DFT results

## Li2FeSiO4 (lithium iron silicate) (space group Pmn21)
r²SCAN+U, for one domain at 0 K results
absolute c-axis piezoelectric strain coefficient d33: 11.1 pC/N

## Cd5OS4 (space group I-4m2)
r²SCAN+rVV10, for one domain at 0 K results
absolute c-axis piezoelectric strain coefficient d33: 0.0 pC/N

## Zn3MnFe8O16 (space group R3m)
r²SCAN+U, for one domain at 0 K results
absolute c-axis piezoelectric strain coefficient d33: 0.4 pC/N

## Al2GeS (space group I-42d)
r²SCAN, for one domain at 0 K results
absolute c-axis piezoelectric strain coefficient d33: 0.0 pC/N

## CrTiSbO6 (space group P42nm)
r²SCAN+U, for one domain at 0 K results
absolute c-axis piezoelectric strain coefficient d33: 1.3 pC/N

## Al2TeS2 (space group I41md)
r²SCAN+rVV10, for one domain at 0 K results
absolute c-axis piezoelectric strain coefficient d33: 3.4 pC/N

## ordered Hf0.5Zr0.5O2 (space group P21)
r²SCAN, for one domain at 0 K results
absolute c-axis piezoelectric strain coefficient d33: 0.0 pC/N

## La3GaO6 (space group Cmc21)
r²SCAN+rVV10, for one domain at 0 K results
absolute c-axis piezoelectric strain coefficient d33: 0.5 pC/N

## Nd3Ga5SiO14 (space group P3)
r²SCAN, for one domain at 0 K results
absolute c-axis piezoelectric strain coefficient d33: 6.5 pC/N

## Sc2TiO5 (space group Cmc21)
r²SCAN, for one domain at 0 K results
absolute c-axis piezoelectric strain coefficient d33: 0.0 pC/N

## Sm3AlO6 (space group Cmc21)
r²SCAN, for one domain at 0 K results
absolute c-axis piezoelectric strain coefficient d33: 1.0 pC/N

## Cd3BeS4 (space group I-42m)
r²SCAN, for one domain at 0 K results
absolute c-axis piezoelectric strain coefficient d33: 0.0 pC/N